Computed values

Calculations on a full inhibitor layer of octylphosphonic acid (bound by OctPO3H2 → PC8H18O3* + ½ H2) on clean (0001) surface of ruthenium (1.57 nm² cell, 5.7 molecules per nm²) with r2SCAN+rVV10 (remark: some protons have moved) yield a mean surface-adsorbate O-Ru bond length of 2.17 Å, a mean net Bader charge of the largest adsorbed fragment per molecule of -0.60 e and a Δμ per cell vs. the uninhibited surface (positive for positive end outward) of 1.97 e Å.
With transition-state theory on optB88-vdW//r2SCAN+rVV10, we obtain for the reaction Mo(CO)6 → Mo(CO)5* + CO* at a full inhibitor layer of (dimethylamino)dimethyl(octyl)silane (bound by SiMe2(nOct)(NMe2) → SiC12H28N* + ½ H2; 2.6 per nm²) on clean (110) surface of molybdenum (1.54 nm² cell, gas at 10 Pa) (remark: not checked against measurements; from a constrained structure, not a true saddle; other bonds change too; the inhibitors move aside, over an unknown barrier; the top may be a constrained point on the way into the layer; with estimated vibrations) a log k (base 10, k in s⁻¹) for the surface reaction from the adsorbed state at 250 °C of -25.3.
Calculations on the reaction Ru(cymene)(chd) → Ru(cymene)* + chd (with further changes of bonds; Ru(cymene)(chd) = (1,3-cyclohexadiene)(p-cymene)ruthenium) on TiN(111) surface with a full O monolayer at bulk-continuation N sites, one in three O present as O-H (0.93 nm² cell) with r2SCAN+rVV10 (remark: other bonds change too) yield a Ru-O distance of the bond formed in the reaction, in the product geometry of 2.06 Å.
With transition-state theory on optB88-vdW//r2SCAN+rVV10, we obtain for the reaction [C8H17O3P]H* + Hf(NMe2)4 → [C8H17O3P]Hf(NMe2)3* + HNMe2 (Hf(NMe2)4 = tetrakis(dimethylamido)hafnium) at a full inhibitor layer of octylphosphonic acid (bound by OctPO3H2 + NH2* → PC8H18O3* + NH3; 4.3 per nm²), less one molecule per cell, on a-Si₃N₄ with an areal density of 4.3 per nm² for NH₂ and 4.3 per nm² for NH (1.16 nm² cell, gas at 10 Pa) (remark: not checked against measurements; its edge-sharing tetrahedra may be unusually reactive; one patch of a glass that a learned potential made; the reference layer relaxed to a lower form; the slab has a lower form; with estimated vibrations) an Arrhenius activation energy for desorption of the gaseous product at 250 °C of 0.64 eV and a log10 of the desorption rate constant of the gaseous product in s⁻¹ at 250 °C of 12.0.
Calculations on the reaction [C6H5O]* + MoO2Cl2 → Cl* + [C6H5O]MoO2Cl at a full inhibitor layer of phenol (bound by phenol + OH* → C6H5O* + H2O; 4.1 per nm²), less one molecule per cell, on amorphous SiO2 with 4.1 OH per nm² (1.45 nm² cell, gas at 10 Pa) with transition-state theory on HSE06-D3(BJ)//r2SCAN+rVV10 (remark: not checked against measurements; one patch of a glass that a learned potential made; the slab has a lower form; with estimated vibrations) yield a log10 of the net rate per site in s⁻¹ at 250 °C, ignoring competing reactions of -13.9, a log10 of the net rate per site in s⁻¹ at 400 °C, ignoring competing reactions of -11.0 and a log10 of the net rate per site in s⁻¹ at 550 °C, ignoring competing reactions of -9.1.
Calculations on the reaction Mo(CO)6 → Mo(CO)5* + CO* at a full inhibitor layer of (dimethylamino)dimethyl(octyl)silane (bound by SiMe2(nOct)(NMe2) → SiC11H26N* + CH3*; 1.3 per nm²) on bare W(110) (1.48 nm² cell) with optB88-vdW//r2SCAN+rVV10 (remark: not checked against measurements; the inhibitors move aside, over an unknown barrier; the top may be a constrained point on the way into the layer) yield an ETS relative to the separated reactants of -0.15 eV and a ΔETS = ETS(with inhibitor) − ETS(without inhibitor), best site on each surface of 4.35 eV.
With transition-state theory on optB88-vdW//r2SCAN+rVV10, we obtain for the reaction O-H* + HfCl4 → O-HfCl3* + HCl at a full inhibitor layer of dichlorodimethylsilane (bound by SiMe2Cl2 + H* → SiC2H6Cl* + HCl; 3.3 per nm²), less one molecule per cell, on amorphous HfO₂ surface bearing 6.7 OH groups per nm² (1.19 nm² cell, gas at 10 Pa) (remark: not checked against measurements; one patch of a glass that a learned potential made; with estimated vibrations) a log10 of the net rate per site in s⁻¹ at 150 °C, ignoring competing reactions of 0.6, a log10 of the net rate per site in s⁻¹ at 250 °C, ignoring competing reactions of 0.3 and a log10 of the net rate per site in s⁻¹ at 350 °C, ignoring competing reactions of 0.1.
With rev-vdW-DF2//r2SCAN+rVV10, we obtain for H2 adsorbed on disordered RuO2 layer on Ru(0001), with 3.8 OH per nm² (a model of ruthenium's native oxide), carrying the product of O-H* + Mo(NMe2)4 → O-Mo(NMe2)3* + HNMe2 (1.57 nm² cell) (remark: not checked against measurements; its electronic state is in doubt; one patch of a glass that a learned potential made; the precursor's own reaction is doubtful) a non-dissociative adsorption energy (negative if bound) of -0.23 eV.